Relaxed structures from a DFT study of SiH3SiH2SiH2 adsorbed on Si-terminated TaSi2(10-12) precovered with 7.9 CH3O per nm²

They can include metastable forms and reference structures, such as a clean host or a free molecule. Learned potentials proposed many of the starting structures, and made any amorphous part.

A slab (C12H43O12Si63Ta27), relaxed in rev-vdW-DF2 with the first 45 atoms held:
157
Lattice="14.3049 0 0 -4.6427 10.6756 0 0 0 27.5" pbc="T T F"
Si 10.787 1.638 6
Si 6.519 2.264 6.038
Si -0.298 5.197 6
Si 9.74 5.822 6.038
Si 2.923 8.755 6
Si -1.344 9.381 6.038
Si 13.721 0.529 6.488
Si 2.636 4.087 6.488
Si 5.857 7.646 6.488
Ta 8.317 0.564 6.88
Si 4.068 1.101 6.86
Ta 11.538 4.123 6.88
Si 7.289 4.66 6.86
Ta 0.454 7.681 6.88
Si 10.509 8.218 6.86
Ta 0.257 3.004 7.31
Ta 3.478 6.563 7.31
Ta 6.698 10.121 7.31
Ta 1.67 0.107 7.74
Ta 4.891 3.665 7.74
Ta 8.112 7.224 7.74
Si 9.069 3.049 7.759
Si -2.015 6.607 7.759
Si 1.205 10.166 7.759
Si 12.182 1.921 8.132
Si 1.098 5.48 8.132
Si 4.319 9.038 8.132
Si 6.761 2.045 8.581
Si 2.493 2.671 8.62
Si 9.981 5.604 8.581
Si 5.714 6.229 8.62
Si -1.103 9.162 8.581
Si 8.935 9.788 8.62
Si 9.695 0.936 9.069
Si -1.389 4.494 9.069
Si 1.831 8.053 9.069
Si 0.042 1.508 9.442
Si 3.263 5.067 9.442
Si 6.483 8.625 9.442
Ta 4.291 0.971 9.461
Ta 7.512 4.53 9.461
Ta 10.733 8.088 9.461
Ta 10.536 3.411 9.891
Ta -0.548 6.97 9.891
Ta 2.672 10.528 9.891
Ta 11.96 0.522 10.325
Si 5.036 3.443 10.336
Ta 0.866 4.092 10.301
Si 8.278 7.014 10.296
Ta 4.052 7.601 10.264
Si -2.803 10.571 10.312
Si 8.156 2.309 10.698
Si 11.409 5.877 10.674
Si 0.27 9.439 10.774
Si 12.793 3.071 11.125
Si 2.729 2.493 11.208
Si 5.925 6.011 11.228
Si 1.68 6.662 11.213
Si 4.922 10.23 11.24
Si 9.132 9.589 11.31
Si 5.678 1.378 11.708
Si 8.848 4.948 11.727
Si -2.157 8.46 11.733
Ta 0.302 1.417 11.991
Ta 3.474 4.997 12.029
Ta 6.71 8.498 11.952
Si 10.347 1.85 12.09
Si -0.719 5.447 12.123
Si 2.404 9.06 12.085
Ta 3.338 0.311 12.394
Ta 6.52 3.817 12.422
Ta 9.783 7.331 12.358
Ta 11.167 4.372 12.765
Si 4.392 7.93 12.75
Ta 7.892 0.828 12.862
Si 1.101 3.758 12.898
Si 12.251 0.582 12.993
Ta 0.044 7.972 12.973
Si 4.13 2.735 13.218
Si -3.632 9.891 13.244
Si 7.488 6.506 13.321
Si 8.828 3.134 13.4
Si -2.313 6.663 13.506
Si -1.208 2.874 13.77
Si 1.364 5.905 13.81
O 3.956 6.583 13.753
Si 6.234 9.641 14.128
O 6.724 5.259 14.264
O 8.815 7.028 14.37
Si 4.833 0.016 14.498
O 6.485 0.74 14.649
O 9.807 3.986 14.592
O 4.733 10.425 14.606
O -1.438 7.55 14.692
O 0.756 9.086 14.755
O -4.092 9.633 14.848
C 4.387 6.556 15.126
H 5.328 7.112 15.23
H 2.734 8.861 15.302
H 4.525 5.511 15.405
H 1.6 0.622 15.52
H 5.832 2.515 15.501
O 1.641 5.755 15.47
H 7.581 2.193 15.625
H 10.743 2.394 15.565
O 6.791 9.041 15.584
C 6.588 1.736 15.682
H 2.633 3.928 15.664
C 6.916 5.032 15.668
H 9.923 5.929 15.749
C 9.407 6.895 15.665
C 10.27 3.362 15.792
H 3.617 7.012 15.757
H 10.115 7.722 15.777
C 1.737 8.786 15.758
H 7.891 4.564 15.852
C -3.43 10.336 15.889
H 3.226 2.005 15.988
H 6.116 4.373 16.026
C 4.524 10.571 16.028
O 4.335 0.241 16.099
Si -0.646 2.848 16.103
C -1.259 7.286 16.096
H 1.564 7.769 16.121
H 12.542 0.03 16.189
H 8.123 0.148 16.195
H 6.858 5.985 16.21
H -0.508 6.497 16.241
H 11.013 4.03 16.254
C 2.23 4.751 16.279
H -2.584 9.747 16.278
H 9.812 0.687 16.439
H 0.74 2.392 16.438
H -0.633 4.333 16.363
H 8.633 6.979 16.441
H 9.432 3.209 16.495
H -2.218 6.969 16.532
H 4.745 9.627 16.545
H -0.927 8.218 16.572
H 1.639 9.505 16.583
C 7.512 9.75 16.583
C 3.701 1.335 16.724
H 6.429 1.286 16.674
H -4.143 10.531 16.706
H 3.046 5.188 16.878
H 8.368 9.144 16.908
H 1.48 4.349 16.971
H 4.426 1.925 17.314
H 2.928 0.963 17.416
H 6.866 9.952 17.454
H 11.106 1.859 18.015
Si 12.566 2.2 18.102
H 13.23 1.025 18.757
H 11.963 5.207 18.822
Si -1.558 4.101 19.462
H -0.132 4.549 19.537
H 12.239 3.932 20.86

A slab (C12H43O12Si63Ta27), relaxed in rev-vdW-DF2 with the first 45 atoms held:
157
Lattice="14.3049 0 0 -4.6427 10.6756 0 0 0 27.5" pbc="T T F"
Si 10.787 1.638 6
Si 6.519 2.264 6.038
Si -0.298 5.197 6
Si 9.74 5.822 6.038
Si 2.923 8.755 6
Si -1.344 9.381 6.038
Si 13.721 0.529 6.488
Si 2.636 4.087 6.488
Si 5.857 7.646 6.488
Ta 8.317 0.564 6.88
Si 4.068 1.101 6.86
Ta 11.538 4.123 6.88
Si 7.289 4.66 6.86
Ta 0.454 7.681 6.88
Si 10.509 8.218 6.86
Ta 0.257 3.004 7.31
Ta 3.478 6.563 7.31
Ta 6.698 10.121 7.31
Ta 1.67 0.107 7.74
Ta 4.891 3.665 7.74
Ta 8.112 7.224 7.74
Si 9.069 3.049 7.759
Si -2.015 6.607 7.759
Si 1.205 10.166 7.759
Si 12.182 1.921 8.132
Si 1.098 5.48 8.132
Si 4.319 9.038 8.132
Si 6.761 2.045 8.581
Si 2.493 2.671 8.62
Si 9.981 5.604 8.581
Si 5.714 6.229 8.62
Si -1.103 9.162 8.581
Si 8.935 9.788 8.62
Si 9.695 0.936 9.069
Si -1.389 4.494 9.069
Si 1.831 8.053 9.069
Si 0.042 1.508 9.442
Si 3.263 5.067 9.442
Si 6.483 8.625 9.442
Ta 4.291 0.971 9.461
Ta 7.512 4.53 9.461
Ta 10.733 8.088 9.461
Ta 10.536 3.411 9.891
Ta -0.548 6.97 9.891
Ta 2.672 10.528 9.891
Ta 11.96 0.522 10.325
Si 5.035 3.443 10.335
Ta 0.866 4.092 10.301
Si 8.278 7.013 10.296
Ta 4.052 7.601 10.264
Si -2.803 10.571 10.312
Si 8.156 2.308 10.697
Si 11.409 5.877 10.674
Si 0.27 9.439 10.774
Si 12.793 3.07 11.125
Si 2.729 2.493 11.209
Si 5.924 6.011 11.227
Si 1.68 6.662 11.213
Si 4.922 10.23 11.24
Si 9.132 9.589 11.311
Si 5.678 1.378 11.708
Si 8.848 4.947 11.726
Si -2.158 8.46 11.733
Ta 0.302 1.416 11.991
Ta 3.473 4.997 12.029
Ta 6.71 8.497 11.952
Si 10.347 1.849 12.09
Si -0.72 5.447 12.122
Si 2.404 9.059 12.085
Ta 3.338 0.311 12.394
Ta 6.519 3.817 12.422
Ta 9.782 7.331 12.358
Ta 11.167 4.371 12.765
Si 4.391 7.929 12.751
Ta 7.891 0.827 12.861
Si 1.1 3.757 12.899
Si 12.251 0.58 12.995
Ta 0.043 7.973 12.972
Si 4.13 2.735 13.218
Si -3.631 9.891 13.244
Si 7.488 6.506 13.321
Si 8.827 3.133 13.398
Si -2.314 6.663 13.506
O 3.953 6.579 13.75
Si -1.209 2.872 13.773
Si 1.36 5.905 13.807
Si 6.235 9.636 14.13
O 6.723 5.258 14.264
O 8.815 7.026 14.37
Si 4.833 0.016 14.497
O 6.488 0.737 14.648
O 9.804 3.984 14.592
O 4.735 10.421 14.608
O -1.44 7.55 14.692
O 0.754 9.085 14.755
O -4.088 9.632 14.848
C 4.38 6.544 15.124
H 5.32 7.099 15.234
H 2.731 8.853 15.303
H 4.516 5.497 15.397
H 1.589 0.629 15.522
H 5.843 2.515 15.5
O 1.632 5.756 15.468
H 7.59 2.183 15.627
H 10.731 2.385 15.561
O 6.79 9.029 15.584
C 6.594 1.732 15.681
H 2.549 3.891 15.669
C 6.914 5.03 15.667
H 9.933 5.927 15.741
C 9.409 6.89 15.664
C 10.263 3.355 15.79
H 3.608 6.996 15.756
H 10.112 7.722 15.779
C 1.734 8.784 15.759
H 7.888 4.561 15.852
C -3.43 10.339 15.89
H 3.232 2.011 15.978
H 6.112 4.372 16.025
C 4.523 10.559 16.031
O 4.336 0.244 16.098
Si -0.661 2.841 16.111
C -1.262 7.286 16.095
H 1.556 7.768 16.125
H 12.528 0.019 16.208
H 8.121 0.136 16.197
H 6.856 5.983 16.21
H -0.515 6.494 16.242
H 11.009 4.019 16.255
C 2.2 4.741 16.28
H -2.578 9.757 16.274
H 9.809 0.672 16.448
H -0.654 4.326 16.372
H 8.636 6.964 16.441
H 0.723 2.389 16.46
H 9.424 3.205 16.493
H -2.223 6.974 16.531
H 4.741 9.612 16.543
H -0.926 8.217 16.571
H 1.638 9.505 16.582
C 7.507 9.731 16.59
C 3.703 1.342 16.718
H 6.431 1.282 16.674
H -4.143 10.525 16.709
H 3.05 5.15 16.851
H 8.369 9.128 16.905
H 1.45 4.385 16.997
H 4.428 1.932 17.308
H 2.928 0.975 17.41
H 6.861 9.917 17.465
H 11.084 1.826 18
Si 12.537 2.188 18.101
H 13.211 1.025 18.767
H 11.882 5.187 18.804
Si -1.636 4.093 19.462
H -0.22 4.562 19.567
H 12.132 3.917 20.848

A slab (C12H43O12Si63Ta27), relaxed in rev-vdW-DF2 with the first 45 atoms held:
157
Lattice="14.3049 0 0 -4.6427 10.6756 0 0 0 27.5" pbc="T T F"
Si 10.787 1.638 6
Si 6.519 2.264 6.038
Si -0.298 5.197 6
Si 9.74 5.822 6.038
Si 2.923 8.755 6
Si -1.344 9.381 6.038
Si 13.721 0.529 6.488
Si 2.636 4.087 6.488
Si 5.857 7.646 6.488
Ta 8.317 0.564 6.88
Si 4.068 1.101 6.86
Ta 11.538 4.123 6.88
Si 7.289 4.66 6.86
Ta 0.454 7.681 6.88
Si 10.509 8.218 6.86
Ta 0.257 3.004 7.31
Ta 3.478 6.563 7.31
Ta 6.698 10.121 7.31
Ta 1.67 0.107 7.74
Ta 4.891 3.665 7.74
Ta 8.112 7.224 7.74
Si 9.069 3.049 7.759
Si -2.015 6.607 7.759
Si 1.205 10.166 7.759
Si 12.182 1.921 8.132
Si 1.098 5.48 8.132
Si 4.319 9.038 8.132
Si 6.761 2.045 8.581
Si 2.493 2.671 8.62
Si 9.981 5.604 8.581
Si 5.714 6.229 8.62
Si -1.103 9.162 8.581
Si 8.935 9.788 8.62
Si 9.695 0.936 9.069
Si -1.389 4.494 9.069
Si 1.831 8.053 9.069
Si 0.042 1.508 9.442
Si 3.263 5.067 9.442
Si 6.483 8.625 9.442
Ta 4.291 0.971 9.461
Ta 7.512 4.53 9.461
Ta 10.733 8.088 9.461
Ta 10.536 3.411 9.891
Ta -0.548 6.97 9.891
Ta 2.672 10.528 9.891
Ta 11.964 0.525 10.333
Si 5.038 3.448 10.334
Ta 0.867 4.093 10.3
Si 8.293 7.015 10.307
Ta 4.052 7.596 10.259
Si -2.809 10.555 10.304
Si 8.155 2.307 10.705
Si 11.41 5.893 10.672
Si 0.276 9.446 10.751
Si 12.797 3.076 11.117
Si 2.724 2.506 11.205
Si 5.932 6.013 11.216
Si 1.678 6.644 11.215
Si 9.131 9.572 11.323
Si 4.927 10.231 11.253
Si 5.679 1.385 11.699
Si 8.84 4.945 11.723
Si -2.157 8.457 11.786
Ta 0.306 1.425 12.002
Ta 3.484 4.995 12.027
Ta 6.718 8.498 11.955
Si 10.332 1.852 12.091
Si -0.739 5.454 12.143
Si 2.449 9.041 12.06
Ta 3.338 0.315 12.355
Ta 6.516 3.818 12.427
Ta 9.82 7.3 12.383
Ta 11.16 4.386 12.728
Si 4.42 7.891 12.741
Ta 7.876 0.814 12.874
Si 1.096 3.819 12.903
Ta 0.096 8.035 12.92
Si 12.25 0.616 13.01
Si 4.131 2.732 13.212
Si -3.596 9.887 13.222
Si 7.483 6.503 13.326
Si 8.828 3.138 13.413
Si -2.242 6.642 13.701
O 3.968 6.557 13.744
Si -1.195 2.934 13.771
Si 1.303 5.956 13.869
Si 6.229 9.666 14.12
O 6.658 5.254 14.236
O 8.809 6.929 14.378
Si 4.721 0.016 14.486
O 6.42 0.625 14.65
O 9.809 4.011 14.583
O 4.7 10.422 14.584
O 0.459 9.025 14.829
O -3.863 9.54 14.848
C 4.347 6.587 15.132
H 5.307 7.109 15.244
H 1.498 0.723 15.448
O -2.167 6.587 15.374
H 5.879 2.426 15.525
H 4.428 5.556 15.477
O 1.585 5.828 15.517
H 10.718 2.439 15.62
C 6.824 4.94 15.624
H 2.338 8.659 15.61
O 6.78 9.065 15.582
C 6.574 1.596 15.708
H 7.598 1.984 15.677
H 3.572 7.111 15.704
H 3.12 2.111 15.838
C 10.268 3.428 15.806
H 7.785 4.438 15.794
C 9.159 6.977 15.768
C -3.808 10.595 15.797
H 14.136 0.346 15.947
H 2.651 4.076 15.91
H 6.002 4.278 15.923
H 9.886 7.781 15.891
C 1.298 8.696 15.957
C 4.361 10.402 15.987
O 4.174 0.325 16.054
Si -0.65 3.011 16.108
H 9.598 6.02 16.08
H -1.593 8.479 16.082
H 3.28 10.462 16.074
H 11.021 4.107 16.234
H 6.779 5.855 16.228
H 1.005 7.717 16.337
H 0.755 2.603 16.423
H -0.7 4.496 16.354
C 2.178 4.925 16.431
H 8.261 7.206 16.356
C -1.82 7.462 16.432
H 4.696 9.464 16.448
H 12.002 0.193 16.467
H 9.472 0.576 16.511
H 9.429 3.319 16.517
C 3.59 1.481 16.613
H 6.368 1.141 16.689
H 1.17 9.466 16.729
C 7.265 9.795 16.701
H -3.435 10.198 16.756
H 2.939 5.455 17.029
H -0.95 7.05 16.97
H 8.257 9.412 16.981
H 4.345 2.091 17.144
H 1.414 4.543 17.119
H -2.662 7.513 17.144
H 2.821 1.182 17.342
H 6.586 9.682 17.563
H 11.149 2.018 18.073
Si 12.628 2.278 18.111
H 13.257 1.027 18.65
H -2.095 5.241 19.133
Si -1.323 4.049 19.608
H 0.126 4.424 19.623
H 12.567 3.759 21.016

A slab (C12H43O12Si63Ta27), relaxed in rev-vdW-DF2 with the first 45 atoms held:
157
Lattice="14.3049 0 0 -4.6427 10.6756 0 0 0 27.5" pbc="T T F"
Si 10.787 1.638 6
Si 6.519 2.264 6.038
Si -0.298 5.197 6
Si 9.74 5.822 6.038
Si 2.923 8.755 6
Si -1.344 9.381 6.038
Si 13.721 0.529 6.488
Si 2.636 4.087 6.488
Si 5.857 7.646 6.488
Ta 8.317 0.564 6.88
Si 4.068 1.101 6.86
Ta 11.538 4.123 6.88
Si 7.289 4.66 6.86
Ta 0.454 7.681 6.88
Si 10.509 8.218 6.86
Ta 0.257 3.004 7.31
Ta 3.478 6.563 7.31
Ta 6.698 10.121 7.31
Ta 1.67 0.107 7.74
Ta 4.891 3.665 7.74
Ta 8.112 7.224 7.74
Si 9.069 3.049 7.759
Si -2.015 6.607 7.759
Si 1.205 10.166 7.759
Si 12.182 1.921 8.132
Si 1.098 5.48 8.132
Si 4.319 9.038 8.132
Si 6.761 2.045 8.581
Si 2.493 2.671 8.62
Si 9.981 5.604 8.581
Si 5.714 6.229 8.62
Si -1.103 9.162 8.581
Si 8.935 9.788 8.62
Si 9.695 0.936 9.069
Si -1.389 4.494 9.069
Si 1.831 8.053 9.069
Si 0.042 1.508 9.442
Si 3.263 5.067 9.442
Si 6.483 8.625 9.442
Ta 4.291 0.971 9.461
Ta 7.512 4.53 9.461
Ta 10.733 8.088 9.461
Ta 10.536 3.411 9.891
Ta -0.548 6.97 9.891
Ta 2.672 10.528 9.891
Ta 11.96 0.523 10.316
Si 5.037 3.445 10.332
Ta 0.866 4.093 10.302
Si 8.271 7.02 10.304
Ta 4.053 7.601 10.265
Si -2.809 10.568 10.304
Si 8.15 2.305 10.694
Si 11.403 5.874 10.676
Si 0.273 9.436 10.761
Si 12.799 3.073 11.122
Si 2.733 2.495 11.198
Si 5.923 6.018 11.241
Si 1.684 6.663 11.204
Si 9.126 9.59 11.322
Si 4.93 10.221 11.25
Si 5.684 1.376 11.701
Si 8.848 4.945 11.727
Si -2.164 8.455 11.722
Ta 0.319 1.413 11.996
Ta 3.469 4.994 12.029
Ta 6.711 8.496 12.002
Si 10.323 1.856 12.055
Si -0.722 5.442 12.11
Si 2.401 9.051 12.078
Ta 3.346 0.31 12.365
Ta 6.517 3.813 12.418
Ta 9.778 7.326 12.362
Ta 11.171 4.356 12.766
Si 4.389 7.938 12.766
Ta 7.893 0.822 12.866
Si 1.115 3.749 12.9
Si 12.264 0.693 12.952
Ta 0.032 7.973 12.963
Si 4.131 2.727 13.206
Si -3.597 9.882 13.225
Si 7.496 6.479 13.344
Si 8.819 3.127 13.394
Si -2.316 6.651 13.494
O 3.92 6.573 13.749
Si -1.156 2.933 13.808
Si 1.345 5.905 13.789
Si 6.313 9.818 14.155
O 6.704 5.221 14.264
O 8.817 6.979 14.425
Si 0.163 10.666 14.466
O 6.448 0.716 14.648
O 9.801 3.947 14.595
O 4.738 10.501 14.588
O -1.401 7.499 14.664
O 0.738 9.069 14.747
O -3.884 9.45 14.82
C 4.348 6.516 15.117
H 5.307 7.042 15.215
H 2.706 8.832 15.307
H 4.459 5.465 15.389
H 10.697 2.316 15.542
H 5.76 2.474 15.5
O 1.572 5.779 15.457
H 10.266 5.946 15.504
H 1.157 0.67 15.575
C 6.521 1.702 15.69
H 7.511 2.167 15.656
H 2.475 3.912 15.723
C 6.866 4.933 15.656
C 9.51 6.73 15.655
O 7.036 9.801 15.669
H 2.955 1.845 15.81
C 10.231 3.282 15.787
H 7.817 4.417 15.836
H 3.596 6.991 15.758
C 1.708 8.78 15.761
C -4.03 10.428 15.837
H 9.998 7.67 15.935
O 4.235 0.212 16.041
H 6.032 4.298 15.979
C 4.466 10.522 16.008
H 9.208 10.667 15.971
C -1.319 7.44 16.098
H 1.522 7.775 16.148
H 8.079 0.16 16.153
Si -0.736 2.82 16.175
H 6.84 5.861 16.241
H 7.013 7.795 16.218
H 10.965 3.93 16.29
C 2.117 4.779 16.304
H 8.817 6.419 16.446
H -0.5 6.768 16.39
H 4.572 9.513 16.437
H 9.794 0.524 16.532
H 9.374 3.115 16.464
H -2.266 7.057 16.5
H -1.14 8.458 16.471
C 3.511 1.295 16.588
H 0.663 2.471 16.585
H -0.891 4.268 16.583
H 1.616 9.52 16.569
H 6.343 1.244 16.677
C 7.136 8.798 16.653
H -3.624 10.027 16.782
H 2.958 5.198 16.882
H 1.351 4.448 17.014
H 4.187 2.006 17.099
H 8.131 8.853 17.12
H 2.797 0.91 17.332
H 6.376 8.942 17.444
H 10.99 1.614 17.918
Si 12.479 1.781 17.994
H 13.047 0.436 18.326
H 12.181 4.542 19.513
Si -1.41 3.252 19.773
H 0.053 3.557 19.863
H 12.45 2.744 21.109

A slab (C12H36O12Si60Ta27), relaxed in rev-vdW-DF2 with the first 45 atoms held:
147
Lattice="14.3049 0 0 -4.6427 10.6756 0 0 0 27.5" pbc="T T F"
Si 10.787 1.638 6
Si 6.519 2.264 6.038
Si -0.298 5.197 6
Si 9.74 5.822 6.038
Si 2.923 8.755 6
Si -1.344 9.381 6.038
Si 13.721 0.529 6.488
Si 2.636 4.087 6.488
Si 5.857 7.646 6.488
Ta 8.317 0.564 6.88
Si 4.068 1.101 6.86
Ta 11.538 4.123 6.88
Si 7.289 4.66 6.86
Ta 0.454 7.681 6.88
Si 10.509 8.218 6.86
Ta 0.257 3.004 7.31
Ta 3.478 6.563 7.31
Ta 6.698 10.121 7.31
Ta 1.67 0.107 7.74
Ta 4.891 3.665 7.74
Ta 8.112 7.224 7.74
Si 9.069 3.049 7.759
Si -2.015 6.607 7.759
Si 1.205 10.166 7.759
Si 12.182 1.921 8.132
Si 1.098 5.48 8.132
Si 4.319 9.038 8.132
Si 6.761 2.045 8.581
Si 2.493 2.671 8.62
Si 9.981 5.604 8.581
Si 5.714 6.229 8.62
Si -1.103 9.162 8.581
Si 8.935 9.788 8.62
Si 9.695 0.936 9.069
Si -1.389 4.494 9.069
Si 1.831 8.053 9.069
Si 0.042 1.508 9.442
Si 3.263 5.067 9.442
Si 6.483 8.625 9.442
Ta 4.291 0.971 9.461
Ta 7.512 4.53 9.461
Ta 10.733 8.088 9.461
Ta 10.536 3.411 9.891
Ta -0.548 6.97 9.891
Ta 2.672 10.528 9.891
Ta 11.951 0.507 10.316
Si 5.037 3.442 10.338
Ta 0.867 4.092 10.284
Si 8.278 7.019 10.3
Ta 4.054 7.602 10.273
Si -2.798 10.569 10.309
Si 8.159 2.308 10.706
Si 11.402 5.872 10.677
Si 0.283 9.441 10.768
Si 12.781 3.042 11.111
Si 2.742 2.476 11.178
Si 5.923 6 11.222
Si 1.677 6.664 11.204
Si 9.123 9.593 11.309
Si 4.915 10.227 11.254
Si 5.68 1.376 11.714
Si 8.838 4.95 11.733
Si -2.148 8.46 11.706
Ta 0.299 1.411 11.982
Ta 3.459 4.988 12.024
Ta 6.692 8.496 11.963
Si 10.358 1.865 12.108
Si -0.73 5.452 12.107
Si 2.421 9.056 12.102
Ta 3.347 0.301 12.386
Ta 6.519 3.814 12.429
Ta 9.779 7.349 12.371
Si 1.182 3.727 12.846
Ta 11.141 4.401 12.809
Si 4.38 7.861 12.786
Ta 7.893 0.834 12.874
Si 12.242 0.515 12.975
Ta 0.042 7.976 12.958
Si 4.12 2.726 13.222
Si 7.469 6.506 13.32
Si -3.633 9.892 13.274
Si 8.826 3.129 13.439
Si -1.202 2.923 13.531
Si -2.337 6.704 13.51
O 3.938 6.456 13.726
Si 1.174 5.83 13.817
Si 6.215 9.625 14.145
O 6.686 5.28 14.275
O 8.796 7.028 14.368
Si 4.825 0.005 14.495
O 9.841 3.993 14.626
O 4.717 10.427 14.612
O 6.471 0.734 14.668
O -1.434 7.572 14.676
O 0.758 9.071 14.737
O -4.017 9.83 14.928
C 4.173 6.301 15.138
H 4.361 5.237 15.325
H 2.715 8.741 15.31
H 1.537 0.985 15.357
H 1.823 3.532 15.446
H 5.039 6.91 15.432
H 5.815 2.505 15.53
O 1.205 5.533 15.492
H 10.83 2.417 15.583
O 6.773 9.062 15.621
C 0.719 0.338 15.711
H -0.219 0.92 15.658
C 6.57 1.723 15.706
H 7.564 2.18 15.656
C 6.908 5.056 15.673
H 3.284 6.612 15.697
C 9.346 7.007 15.684
C 1.705 8.701 15.743
C 10.362 3.386 15.818
H 7.899 4.614 15.841
H 9.894 6.065 15.848
H 10.019 7.869 15.768
H 3.398 2.088 16.035
H 6.132 4.375 16.043
C 4.455 10.555 16.023
O 4.288 0.196 16.093
C 1.394 4.281 16.137
C -1.375 7.498 16.109
H 1.478 7.682 16.076
H 8.032 0.039 16.158
H 11.13 4.058 16.231
H 6.832 6.007 16.217
H 12.056 0.219 16.426
H 9.657 0.727 16.449
H -0.608 6.769 16.409
H 8.542 7.111 16.427
H 0.429 3.896 16.51
H -2.355 7.186 16.494
H -1.13 8.499 16.49
H 9.548 3.249 16.552
H 1.622 9.397 16.591
H 4.74 9.634 16.551
H 6.411 1.266 16.695
C 7.38 9.818 16.663
H 0.904 0.046 16.759
C 3.726 1.312 16.75
H 8.412 9.469 16.808
H 2.082 4.415 16.99
H 2.86 0.987 17.346
H 4.46 1.768 17.44
H 6.815 9.679 17.602
